Calculated properties

| formula | symmetry | case | theory | work function [eV] |
|---|---|---|---|---|
| LiPd2Be | Fm-3m | (210) surface | r2SCAN meta-GGA | 3.74 |
| tetragonal Pd12AgBi3 | P4/mmm, no. 123 | (114) slab | r2SCAN meta-GGA | 4.64 |